Calculated properties

Within r²SCAN molecular dynamics, the recoil ejection of SiHF from the surface of (100) face of Si0.5Ge0.5, 2×1 reconstructed and covered with one hydrogen per dimer atom, after gaining 0.8 HF units per square nanometer (7.019 eV of recoil energy imparted along the outward normal to the entire SiHF moiety, attached via 2 Si–Si bonds with its Si lying 1.47 Å beneath the topmost atom, 1.22 nm² simulation cell, 0 K, single run) is found to have a greatest atomic displacement in the substrate at the instant the recoiling SiHF escapes of 0.59 angstrom. Within r²SCAN molecular dynamics, the recoil ejection of SiCl from the surface of Cl-terminated Si(100)-(2×1) (one Cl per dimer atom) (9.525 eV of recoil energy imparted along the outward normal to the entire SiCl moiety, attached via 3 Si–Si bonds with its Si lying 1.94 Å beneath the topmost atom, 1.18 nm² simulation cell, 0 K, single run) is found to have a greatest atomic displacement in the substrate at the instant the recoiling SiCl escapes of 1.08 angstrom.